Calculations on Hf3AlN (hafnium aluminum nitride) in Cmcm, no. 63 with r2SCAN yield an E_f of -1.07 eV atom⁻¹.